Simulation summary

## monoclinic ZrO2 (space group P21/c), C on O's site next to Ga on Zr's site, charge +2, spin 1/2, on the O site with 3 Zr at a mean 2.09 Å, about C1 symmetry, nucleus: Zr with 7 O at 2.05 to 2.28 Å, 3.11 Å from the atom with the most spin
DD-PBE0 on HSE06 geometries results
e²qQ/h (⁹¹Zr): -21.1 MHz
site spin magnetisation (Voronoi-cell integration): 0.007 electrons

## ZrSiO<sub>4</sub> (space group #141), fluorine on the oxygen site (F<sub>O</sub>), charge 0, spin 1/2, about Cs symmetry, nucleus: Zr with 8 O at 2.12 to 2.31 Å, 3.63 Å from the atom with the most spin
PBEsol on HSE06 geometries results
remark: not checked against measurements; this charge is never the stable one
e²qQ/h (⁹¹Zr): -22.8 MHz